Calculated properties

With r²SCAN+rVV10, we obtain for rhombohedral ThHCl (space group R-3m, no. 166) a heat of formation of -1.33 eV per atom.